Simulation summary

At the harmonic transition-state theory on r²SCAN+rVV10//rev-vdW-DF2 level, Al(CH₃CH(CH₂)CH₃)3* + RuCl₄* → Al(CH₃CH(CH₂)CH₃)3Cl* + RuCl₃* on the Al-terminated RuAl(100) surface (remark: the same calculation in rev-vdW-DF2 missed its lab check on barriers; a bond is so stretched that an adsorbate may be little more than its pieces; further bonds break past the saddle) shows a log10 of the backward rate constant in s⁻¹ (300 °C, per site at unit coverages) of 8.6.
According to r²SCAN, cation-codoped polar orthorhombic HfO₂ containing Y (6.25% of cation sites) and Nb (6.25% of cation sites) ((001) film, -2% biaxial strain, Hf₂₈Y₂Nb₂O₆₄ SQS cell, homogeneous polarization switching via Pbcm with O crossing the cation planes) (remark: not checked against measurements) has a switching barrier of 149.4 meV per formula unit, an energy of the reversed state relative to the start, with the dopants left in place of 0.9 meV per formula unit and a spontaneous polarization (half the charge switched along c) of 67.4 μC/cm².
According to PBEsol, 4-atom Nb cluster on the Al(111) surface (most stable configuration found, no reaction with the surface) (remark: the same calculation in r2SCAN+rVV10 missed its lab check; rests on an intact structure that is metastable against reacting with the surface) has a binding energy per atom against isolated adatoms (positive if bound) of 1.58 eV, an energy to detach one atom as an isolated adatom of 1.73 eV, an energy per atom relative to the bulk metal of 1.60 eV and an energy to split into adsorbed clusters of 2 and 2 atoms of 1.49 eV.
According to ωB97M-V/C-PCM//B3LYP-D4, the aqueous cleavage of the Si-Sb bond of SiH2(OH)-SbH2 (a cluster model of antimony-doped silicon) by OH⁻ with N(CH3)4⁺ (associative alternative to the most favorable pathway found, 1 M etchant as a preformed complex, 3 added explicit waters) (remark: this method missed its lab check) has a Gibbs energy barrier at 25 °C (largest rise from the reactants or any minimum reached first) of 57.9 kJ/mol.
According to RPBE, Si diffusion along the Σ19 (116)[1-10] symmetric tilt grain boundary in bcc Mo (remark: the same calculation in r2SCAN missed its lab check) has an energy of the substitutional Si above the most stable state of Si there of 0.00 eV, an energy of the pair of substitutional Si and a vacancy on Mo sites above the most stable state of Si there of 0.73 eV and an energy of the Si interstitial or interstitialcy above the most stable state of Si there of 0.32 eV.
At the r²SCAN ΔSCF on r²SCAN+rVV10 geometries level, a surface O atom (bonded to 2 H and Zn; donating an H bond to O; 0.6 Å above the adsorbate-free surface's top heavy atom) beside intact adsorbed BCl3 on (0001)-oriented wurtzite-phase ZnO, surface-hydroxylated to 5.6 bridging OH groups/nm² (adsorbed at an areal density of 0.92/nm²) (remark: its lab check passed, but had no case like this; the slab has an unscreened polarization field; at best metastable, as a reacted form is lower; a bond of the surface opens) shows a final-state (screening) part of the O 1s shift (relative to the substrate's own line) of 1.89 eV.
According to HSE06 on r²SCAN geometries, an O atom (neighbours Ga at 1.87 Å (which has 4 O), Ga at 1.92 Å (4 O), Ga at 1.92 Å (4 O); 2.08 Å from the defect) at an O vacancy (charge +2; the missing O was bonded to 4 Ga; nearest metals Ga at 2.0 Å, Ga at 2.1 Å, Ga at 2.3 Å, Ga at 2.4 Å and Ga at 3.6 Å) in amorphous ternary oxide containing gallium and zinc in a mole ratio of 5 to 1 (remark: such values missed their lab check; a learned potential made the glass) has a quadrupole coupling C_Q of ¹⁷O of 7.61 MHz and a field-gradient asymmetry η of 0.16.
According to rev-vdW-DF2, WOF₄* dissociation into WF₄* and O* on the Si-terminated (112) surface of tetragonal WSi₂ with 5.6 preadsorbed I atoms per nm² (in-plane cell area 1.24 nm²) (remark: this method missed its lab check on clean surfaces' barriers; the surface itself rearranges; the layer has a lower arrangement that the search missed; the layer rearranges into a higher form than its reference, and a lower one may exist; may include a further rebuilding of the surface; DFT didn't follow the whole path) has an activation barrier from the adsorbed reactant of 2.48 eV.